{"compound": "NaLiSnO3", "space_group": "#12", "method": "r²SCAN with spin–orbit coupling", "spin-orbit-induced spin splitting in the valence band [meV]": 0.00, "valence-band spin-splitting coefficient α [eV Å]": 0.00, "spin splitting of the conduction band [meV]": 0.00, "spin-splitting parameter α of the conduction band [eV Å]": 0.00}
{"compound": "Ge4TeSe3", "space_group": "R3m", "method": "r²SCAN with spin–orbit coupling", "spin-orbit-induced spin splitting in the valence band [meV]": 200, "valence-band spin-splitting coefficient α [eV Å]": 1.5, "spin splitting of the conduction band [meV]": 12}
{"compound": "Rb3ZnH5", "space_group": "#140", "method": "r²SCAN with spin–orbit coupling", "spin-orbit-induced spin splitting in the valence band [meV]": 0.00, "valence-band spin-splitting coefficient α [eV Å]": 0.00, "spin splitting of the conduction band [meV]": 0.00, "spin-splitting parameter α of the conduction band [eV Å]": 0.00}
{"compound": "C15H14BrNO3", "space_group": "#2", "method": "r²SCAN with spin–orbit coupling", "spin-orbit-induced spin splitting in the valence band [meV]": 0.00, "valence-band spin-splitting coefficient α [eV Å]": 0.00, "spin splitting of the conduction band [meV]": 0.00, "spin-splitting parameter α of the conduction band [eV Å]": 0.00}
{"compound": "CsAg2BiCl6", "space_group": "R3", "method": "r²SCAN with spin–orbit coupling", "spin-orbit-induced spin splitting in the valence band [meV]": 42, "spin splitting of the conduction band [meV]": 25}
{"compound": "CuC4NH3I", "space_group": "#2", "method": "r²SCAN with spin–orbit coupling", "spin-orbit-induced spin splitting in the valence band [meV]": 0.00, "valence-band spin-splitting coefficient α [eV Å]": 0.00, "spin splitting of the conduction band [meV]": 0.00, "spin-splitting parameter α of the conduction band [eV Å]": 0.00}
{"compound": "SrMgGe2O6", "space_group": "#15", "method": "r²SCAN with spin–orbit coupling", "spin-orbit-induced spin splitting in the valence band [meV]": 0.00, "valence-band spin-splitting coefficient α [eV Å]": 0.00, "spin splitting of the conduction band [meV]": 0.00, "spin-splitting parameter α of the conduction band [eV Å]": 0.00}
{"compound": "Cu2CdGeSe2S2", "space_group": "#42", "method": "r²SCAN with spin–orbit coupling", "spin-orbit-induced spin splitting in the valence band [meV]": 17, "valence-band spin-splitting coefficient α [eV Å]": 0.63, "spin splitting of the conduction band [meV]": 8, "spin-splitting parameter α of the conduction band [eV Å]": 0.49}
{"compound": "ikaite (CaCO3·6H2O)", "method": "r²SCAN with spin–orbit coupling", "spin-orbit-induced spin splitting in the valence band [meV]": 0.00, "valence-band spin-splitting coefficient α [eV Å]": 0.00, "spin splitting of the conduction band [meV]": 0.00, "spin-splitting parameter α of the conduction band [eV Å]": 0.00}
{"compound": "CsSrBrCl2", "space_group": "P4/mmm", "method": "r²SCAN with spin–orbit coupling", "spin-orbit-induced spin splitting in the valence band [meV]": 0.00, "valence-band spin-splitting coefficient α [eV Å]": 0.00, "spin splitting of the conduction band [meV]": 0.00, "spin-splitting parameter α of the conduction band [eV Å]": 0.00}
{"compound": "Zn3Ta2O8", "space_group": "#15", "method": "r²SCAN with spin–orbit coupling", "spin-orbit-induced spin splitting in the valence band [meV]": 0.00, "valence-band spin-splitting coefficient α [eV Å]": 0.00, "spin splitting of the conduction band [meV]": 0.00, "spin-splitting parameter α of the conduction band [eV Å]": 0.00}
{"compound": "RbPaO2S", "space_group": "#99", "method": "r²SCAN with spin–orbit coupling", "spin-orbit-induced spin splitting in the valence band [meV]": 0.00, "spin splitting of the conduction band [meV]": 0.00}
{"compound": "BaLaCuTeSe2", "space_group": "#62", "method": "r²SCAN with spin–orbit coupling", "spin-orbit-induced spin splitting in the valence band [meV]": 0.00, "valence-band spin-splitting coefficient α [eV Å]": 0.00, "spin splitting of the conduction band [meV]": 0.00, "spin-splitting parameter α of the conduction band [eV Å]": 0.00}
{"compound": "calcium antimonide", "space_group": "#164", "method": "r²SCAN with spin–orbit coupling", "spin-orbit-induced spin splitting in the valence band [meV]": 0.00, "valence-band spin-splitting coefficient α [eV Å]": 0.00, "spin splitting of the conduction band [meV]": 0.00, "spin-splitting parameter α of the conduction band [eV Å]": 0.00}
{"compound": "Y7ScO12", "space_group": "#15", "method": "r²SCAN with spin–orbit coupling", "spin-orbit-induced spin splitting in the valence band [meV]": 0.00, "valence-band spin-splitting coefficient α [eV Å]": 0.00, "spin splitting of the conduction band [meV]": 0.00, "spin-splitting parameter α of the conduction band [eV Å]": 0.00}
{"compound": "Mg3SeS2", "space_group": "#9", "method": "r²SCAN with spin–orbit coupling", "spin-orbit-induced spin splitting in the valence band [meV]": 0.00, "spin splitting of the conduction band [meV]": 0.00}